According to HSE12, a (11-20)-oriented VNbCSn surface (space group P-6m2) (6.3 Å thick) has a N(E) within ~0.2 eV of EF of 0.433 states/eV per atom.
According to PET-OMAD-S (machine-learned potential), lead on the indium site (Pb_In) in Ti4AuInC2 (space group P-6m2) (substitution level 1/4) has a substitution energy E_sub of 0.33 eV.